| Crystal | Space group | System | Functional | Density of states within about 0.2 eV of the Fermi level [states/eV per atom] |
|---|---|---|---|---|
| MgScCu | No. 63 | on the lattice of MgScPt | mBEEF | 0.678 |